rhombohedral lanthanum titanium bismuth oxide (La2TiBiO6) in R3, pressurized to 4 GPa / DFT (PBEsol) / relative volume change -7.927 %